Computed values

According to HSE06, Pb3O2Br2 in Pnma has a computed smallest valence-to-conduction band separation at the same k-point of 3.24 eV, a computed band gap in the presence of spin-orbit coupling of 2.96 eV and a computed E_g^dir (with SOC) of 3.03 eV.
At the r2SCAN level, CaTa4S8 in P63/mmc shows a real part ε_1 of the complex permittivity for 633 nm light of 9.1 and an ε_2 at 633 nm of 1.7.
At the r2SCAN level, HfFe4Al8 in I4/mmm (remark: metallic, and in good metals electrons carry most of the heat) shows a Wiedemann–Franz estimate of the electron thermal conductivity in PBEsol at 300 K of 37 W m⁻¹ K⁻¹, a Pugh's ratio B/G of 1.38, a longitudinal elastic wave velocity (v_l) of 6.78 km/s, a transverse sound velocity of 4.12 km/s, an average sound speed v_avg of 4.55 km/s, a Debye temp. of 563 K and a κ_min of 1.4 W m⁻¹ K⁻¹.
According to r2SCAN, the 193Ir Mössbauer spectrum of La2Ir4GeAs3 in P-4m2 has a site-averaged isomer shift δ_IS (rel. to Ir metal) of -0.46 mm/s.
According to r²SCAN+rVV10, BaLaCuTe3 in P2_1/m has a formation energy from the elements of -1.50 eV per atom.
According to r²SCAN+rVV10, PbZrO3 in R-3 has a Pugh's ratio B/G of 1.81, a longitudinal elastic wave velocity (v_l) of 3.56 km/s, a transverse sound velocity of 2.01 km/s, an average sound speed v_avg of 2.23 km/s, a Debye temp. of 262 K and a κ_min of 0.65 W m⁻¹ K⁻¹.
According to r²SCAN shifted to the HSE06 gap, CsAl(SeO4)2 in P-3 has an E_onset (direct absorption, α = 1/μm) of 6.42 eV, a computed onset–gap separation (E_onset − E_gap) of 0.54 eV, an E_onset (direct absorption, α = 10/μm) of 6.91 eV, a linear absorption coefficient (direct transitions, 589 nm) of 0.00 per μm and an ideal PCE at 0.5 μm absorber thickness (direct transitions only) of 0.0 %.
At the r²SCAN+rVV10 shifted to the HSE06 gap level, BaGeS3 in P2_1/c shows a computed onset–gap separation (E_onset − E_gap) of 0.31 eV, an E_onset (direct absorption, α = 10/μm) of 3.80 eV, a linear absorption coefficient (direct transitions, 589 nm) of 0.00 per μm and an ideal PCE at 0.5 μm absorber thickness (direct transitions only) of 5.8 %.
According to r2SCAN, Zr5CoSb3 in P6_3/mcm has a product of resistivity and electron mean free path along the least favourable axis of 38.3 ×10⁻¹⁶ Ω m².
At the r2SCAN level, Fe3Sn in I4/mmm shows an occupation n_3d per Fe atom of 6.8, a normalized first moment of the occupied Fe 3d projected density of states about E_F of -2.78 eV, an occupation n_5s per Sn atom of 1.4, a normalized first moment of the occupied Sn 5s projected density of states about E_F of -8.93 eV, an occupation n_5p per Sn atom of 3.4 and a normalized first moment of the occupied Sn 5p projected density of states about E_F of -4.29 eV.
According to r²SCAN+rVV10, AuInTe2 in Pccm has an atomic volume of 32.2 Å3/atom.
At the r2SCAN level, Ag5Ge2O6 in P-31m shows a 4d-projected local density of states at the Fermi level per eV per silver atom of 0.060, a 4s-projected local density of states at the Fermi level per eV per germanium atom of 0.007, a 4p-projected local density of states at the Fermi level per eV per germanium atom of 0.001 and a 2p-projected local density of states at the Fermi level per eV per oxygen atom of 0.11.